Computed values

Within r2SCAN shifted to the HSE06 gap, Ba2Mg7H18 (barium magnesium hydride) (P-1) is found to have a direct absorption edge (α = 1 μm⁻¹) of 5.13 eV, a calculated energy difference ΔE (absorption onset minus band gap) of 0.24 eV, a direct absorption edge (α = 10 μm⁻¹) of 5.24 eV, a direct absorption coefficient at 589 nm of 0.00 per μm and an ideal solar cell efficiency for a 0.5 μm thick absorber with direct absorption only of 0.0 %.
Within r2SCAN shifted to the HSE06 gap, TlAsF6 (R-3) is found to have a direct absorption edge (α = 1 μm⁻¹) of 6.37 eV, a calculated energy difference ΔE (absorption onset minus band gap) of 0.12 eV, a direct absorption edge (α = 10 μm⁻¹) of 6.42 eV, a direct absorption coefficient at 589 nm of 0.00 per μm and an ideal solar cell efficiency for a 0.5 μm thick absorber with direct absorption only of 0.0 %.
Within r2SCAN+U shifted to the HSE06 gap, NaLiNi(PO4)F (P21/c) is found to have a direct absorption edge (α = 1 μm⁻¹) of 5.95 eV, a calculated energy difference ΔE (absorption onset minus band gap) of 0.20 eV, a direct absorption edge (α = 10 μm⁻¹) of 6.56 eV, a direct absorption coefficient at 589 nm of 0.00 per μm and an ideal solar cell efficiency for a 0.5 μm thick absorber with direct absorption only of 0.0 %.
Within r2SCAN shifted to the HSE06 gap, Ca2YNbO6 (calcium yttrium niobium oxide) (P2_1/c) is found to have a direct absorption edge (α = 1 μm⁻¹) of 5.24 eV, a calculated energy difference ΔE (absorption onset minus band gap) of 0.20 eV, a direct absorption edge (α = 10 μm⁻¹) of 5.35 eV, a direct absorption coefficient at 589 nm of 0.00 per μm and an ideal solar cell efficiency for a 0.5 μm thick absorber with direct absorption only of 0.0 %.
Within r2SCAN+rVV10 shifted to the HSE06 gap, C11H11BrO2S (P-1) is found to have a direct absorption edge (α = 1 μm⁻¹) of 4.79 eV, a calculated energy difference ΔE (absorption onset minus band gap) of 0.04 eV, a direct absorption edge (α = 10 μm⁻¹) of 4.87 eV, a direct absorption coefficient at 589 nm of 0.00 per μm and an ideal solar cell efficiency for a 0.5 μm thick absorber with direct absorption only of 0.0 %.
Within r2SCAN+U shifted to the HSE06 gap, CaV(PO4)2 (C2/m) is found to have a direct absorption edge (α = 1 μm⁻¹) of 3.66 eV, a calculated energy difference ΔE (absorption onset minus band gap) of 0.52 eV, a direct absorption edge (α = 10 μm⁻¹) of 4.07 eV, a direct absorption coefficient at 589 nm of 0.00 per μm and an ideal solar cell efficiency for a 0.5 μm thick absorber with direct absorption only of 1.3 %.
Within r2SCAN+U shifted to the HSE06 gap, CsNa2CeBr6 (cesium sodium cerium bromide) (R3) is found to have a direct absorption edge (α = 1 μm⁻¹) of 6.08 eV, a calculated energy difference ΔE (absorption onset minus band gap) of 1.25 eV, a direct absorption edge (α = 10 μm⁻¹) of 6.98 eV, a direct absorption coefficient at 589 nm of 0.00 per μm and an ideal solar cell efficiency for a 0.5 μm thick absorber with direct absorption only of 0.0 %.
K4Pa3TaN8 (potassium protactinium tantalum nitride) (R-3m) was studied in r2SCAN shifted to the HSE06 gap, where its direct absorption edge (α = 1 μm⁻¹) equals 3.00 eV, its calculated energy difference ΔE (absorption onset minus band gap) equals 0.28 eV, its direct absorption edge (α = 10 μm⁻¹) equals 3.26 eV, its direct absorption coefficient at 589 nm equals 0.00 per μm and its ideal solar cell efficiency for a 0.5 μm thick absorber with direct absorption only equals 4.2 %.
EuFK2O10Si4 (P2_1/m) was studied in r2SCAN shifted to the HSE06 gap, where its direct absorption edge (α = 1 μm⁻¹) equals 4.30 eV, its calculated energy difference ΔE (absorption onset minus band gap) equals 0.08 eV, its direct absorption edge (α = 10 μm⁻¹) equals 9.98 eV, its direct absorption coefficient at 589 nm equals 0.00 per μm and its ideal solar cell efficiency for a 0.5 μm thick absorber with direct absorption only equals 0.0 %.
K2CuCdF6 (potassium copper cadmium fluoride) (P4/mmm) was studied in r2SCAN shifted to the HSE06 gap, where its direct absorption edge (α = 1 μm⁻¹) equals 3.91 eV, its calculated energy difference ΔE (absorption onset minus band gap) equals 0.15 eV, its direct absorption edge (α = 10 μm⁻¹) equals 5.86 eV, its direct absorption coefficient at 589 nm equals 0.00 per μm and its ideal solar cell efficiency for a 0.5 μm thick absorber with direct absorption only equals 0.1 %.
Within r2SCAN shifted to the HSE06 gap, Na2HoYS4 (sodium holmium yttrium sulfide) (P2/m) (remark: 4f levels left out) is found to have a direct absorption edge (α = 1 μm⁻¹) of 4.06 eV, a calculated energy difference ΔE (absorption onset minus band gap) of 0.83 eV, a direct absorption edge (α = 10 μm⁻¹) of 4.11 eV, a direct absorption coefficient at 589 nm of 0.00 per μm and an ideal solar cell efficiency for a 0.5 μm thick absorber with direct absorption only of 0.0 %.
Within r2SCAN+rVV10 shifted to the HSE06 gap, RbS4SbSr (P2_1/m) is found to have a direct absorption edge (α = 1 μm⁻¹) of 3.11 eV, a calculated energy difference ΔE (absorption onset minus band gap) of 0.03 eV, a direct absorption edge (α = 10 μm⁻¹) of 3.48 eV, a direct absorption coefficient at 589 nm of 0.00 per μm and an ideal solar cell efficiency for a 0.5 μm thick absorber with direct absorption only of 3.3 %.